Calculated properties

With r2SCAN, we obtain for NbSi2 (space group P6222) (C40 structure, in shear on (11-20) along [0001], other stresses relaxed) a minimum eigenvalue of the acoustic tensor at 14% shear strain of 101.6 GPa and a minimum eigenvalue of the acoustic tensor at 17.5% shear strain of 69.4 GPa.

Calculations on BaF$_2$ (space group Fm$\bar{3}$m) (CaF2 prototype, tensile axis ∥ [100], all other σ$_{ij}$ = 0) with r2SCAN (remark: past the first instability in r2SCAN) yield a ρv² of the slowest elastic wave at 17.5% elongation of 10.0 GPa, a ρv² of the slowest elastic wave at 27.5% elongation of -6.5 GPa and a ρv² of the slowest elastic wave at 42.5% elongation of -28.3 GPa.

With r2SCAN+rVV10, we obtain for HfS$_2$ (space group P$\bar{3}$m1) (1T, (0001)[2$\bar{1}$$\bar{1}$0] shear, other stresses relaxed) (remark: the indices depend on the axes' setting, which may be turned 180° about c from the usual one) a minimum eigenvalue of the acoustic tensor at 7% shear strain of 1.6 GPa.

Calculations on TiSi$_2$ (space group Fddd) (C54 phase, b < a < c setting, under hydrostatic tension) with r2SCAN (remark: past the first instability in r2SCAN) yield a stiffness of the softest long-wavelength acoustic mode at 9% mean linear strain of -26.3 GPa.

With r2SCAN, we obtain for Ru (space group Fm$\bar{3}$m) (under uniaxial strain perpendicular to (100), in-plane lattice parameters fixed) (remark: run without spin, though a magnetic state lies lower at the highest stress; past the first instability in r2SCAN) a ρv² of the slowest elastic wave at 9% elongation of 107.4 GPa, a ρv² of the slowest elastic wave at 12% elongation of 102.3 GPa and a ρv² of the slowest elastic wave at 21% elongation of 40.2 GPa.

Calculations on Ni$_3$Sn$_4$ (space group C2/m) (Ni3Sn4-type structure, axes b < c < a, β = 105°, in shear on (010) along [001], other stresses relaxed) with r2SCAN yield a minimum eigenvalue of the acoustic tensor at 21% shear strain of 1.4 GPa.

Calculations on BAs (space group F-43m) (in compression along [100], other stresses relaxed) with r2SCAN yield a minimum Christoffel stiffness over all directions and polarizations (20% strain in compression) of 25.8 GPa.

With r2SCAN, we obtain for RhAl (space group Pm$\bar{3}$m) (under [110] uniaxial tensile stress) (remark: past the first instability in r2SCAN) a ρv² of the slowest elastic wave at 10% elongation of -27.4 GPa, a ρv² of the slowest elastic wave at 12.5% elongation of -46.0 GPa and a ρv² of the slowest elastic wave at 20% elongation of -71.0 GPa.

Calculations on InAs (space group F$\bar{4}$3m) (under uniaxial strain perpendicular to (111), in-plane lattice parameters fixed) with r2SCAN yield a ρv² of the slowest elastic wave at 15% elongation of 7.4 GPa.

With r2SCAN, we obtain for KTaO3 (space group Pm-3m) (cubic perovskite structure, in tension along [110], other stresses relaxed) (remark: run without spin, though a magnetic state lies lower at the highest stress; past the first instability in r2SCAN) a ρv² of the slowest elastic wave at 1% elongation of 105.6 GPa, a ρv² of the slowest elastic wave at 2.5% elongation of 102.8 GPa, a ρv² of the slowest elastic wave at 5% elongation of 98.0 GPa, a ρv² of the slowest elastic wave at 7.5% elongation of 93.2 GPa, a ρv² of the slowest elastic wave at 12.5% elongation of 83.2 GPa and a ρv² of the slowest elastic wave at 20% elongation of 37.2 GPa.

Calculations on P (space group Cmce) (black-phosphorus-type structure, axes a < c < b, in tension along [010], other stresses relaxed) with r2SCAN+rVV10 yield a ρv² of the slowest elastic wave at 5% elongation of 0.2 GPa.

With r2SCAN, we obtain for InP (space group P6$_3$mc) (WZ, (0001)[2$\bar{1}$$\bar{1}$0] shear loading, other σ$_{ij}$ = 0) a minimum eigenvalue of the acoustic tensor at 28% shear strain of 5.0 GPa.

Calculations on TiO$_2$ (space group I4$_1$/amd) (anatase, (001)[010] shear, remaining stresses relaxed to zero) with r2SCAN (remark: past the first instability in r2SCAN) yield a minimum eigenvalue of the acoustic tensor at 21% shear strain of -11.0 GPa and a minimum eigenvalue of the acoustic tensor at 24.5% shear strain of -108.3 GPa.

With r2SCAN, we obtain for Al3Sc (space group Pm-3m) (L12 structure, under a constant hydrostatic pressure of 8 GPa, in tension along [100], other stresses relaxed, stress and strain counted from the hydrostatic state) a ρv² of the slowest elastic wave at 15% elongation of 0.3 GPa.

With r2SCAN, we obtain for Ru2Al3 (space group I4/mmm) (Os2Al3-type structure, in tension along [110], other stresses relaxed) a ρv² of the slowest elastic wave at 7.5% elongation of 40.7 GPa.

Calculations on PdSi (space group Pnma) (MnP-type structure, axes b < a < c, in tension along [001], other stresses relaxed) with r2SCAN yield a ρv² of the slowest elastic wave at 12.5% elongation of 10.7 GPa.